DFT results

r2SCAN ΔSCF on r2SCAN+rVV10 geometries run on Si-terminated bare CoSi2(111) surface (outermost trilayer Si-Co-Si), surface Co atom (bonded to 7 Si, and to Ta of the adsorbate; 0.4 Å below the adsorbate-free surface's top heavy atom) beside intact adsorbed TaF5, surface concentration Γ = 0.91 nm⁻² (remark: its lab check passed, but had no case like this; partly dissociated, with a bond stretched by over 18%; its calibration, in a metal, may not carry over) finished: E_B(Co 2p3/2) (E_F = 0, calibrated to one experimental line) = 778.93 eV
RPBE ΔSCF on r2SCAN+rVV10 geometries run on adsorbate-free Co (0001) facet, surface Co atom (bonded to 9 Co, and to C of the adsorbate; 0.1 Å above the adsorbate-free surface's top heavy atom; one of 2 alike) beside the adsorbed product of the step Co(C5H5)(CO)* → Co(C5H5)* + CO* (earlier: CoCp(CO)2 dissociates at its bond to CO), surface concentration Γ = 1.19 nm⁻² (remark: its lab check passed, but had no case like this; its calibration, in a metal, may not carry over; the product may have lower forms; about the mean of a spin-split line) finished: E_B(Co 2p3/2) (E_F = 0, calibrated to one experimental line) = 778.67 eV
HSE06 ΔSCF on r2SCAN+rVV10 geometries run on OH- and H-passivated Si(100)-2×1 (one of each per dimer, OH lining one side of the row and H the other), Co atom (in C3HCoNO4; bonded to 3 C and N, and to Si of the surface) of reacted Co(CO)3(NO) (turned into C3HCoNO4 (with H from the slab, on Si)), surface concentration Γ = 0.85 nm⁻² (remark: its lab check passed, but had no case like this; the surface is metastable, as it has a lower form; its calibration, in a metal, may not carry over; other products may be lower; less sure for a transition metal in a compound) finished: Co 2p3/2 BE (vs. E_vac of the adsorbate-free surface, one-point calibration to experiment) = 784.64 eV
r2SCAN ΔSCF on r2SCAN+rVV10 geometries run on hydroxylated monoclinic ZrO2(-111), with 4.5 bridging OH per nm², Co atom (in C12H10Co2O6; bonded to 6 C and Co) of reacted dicobalt hexacarbonyl tert-butylacetylene (rearranged), coverage 0.75 per nm² (remark: its lab check passed, but had no case like this; its calibration, in a metal, may not carry over; other products may be lower; less sure for a transition metal in a compound) finished: Co 2p3/2 BE (vs. E_vac of the adsorbate-free surface, one-point calibration to experiment) = 786.00 eV
PBEsol ΔSCF on r2SCAN+rVV10 geometries run on adsorbate-free Cu (111) facet, Co atom (bonded to 5 C, and to Cu of the surface; one of 2 alike) of intact adsorbed Co2(CO)8, surface concentration Γ = 1.14 nm⁻² (remark: its lab check passed, but had no case like this; its calibration, in a metal, may not carry over; at best metastable, as a reacted form is lower; less sure for a transition metal in a compound) finished: E_B(Co 2p3/2) (E_F = 0, calibrated to one experimental line) = 779.63 eV